DFT results

[DFT (PBEsol)] Mg₂Ni₃N in No. 166: bulk modulus K = 143 GPa